Q: What does PBE0-D3(BJ)//ωB97X-D3(BJ) give for the gas-phase dissociative electron attachment e⁻ + CoFCl → CoF⁻ + Cl (remark: not checked against measurements)?
A: The thermochemical reaction threshold ΔE(0 K) is 2.89 eV.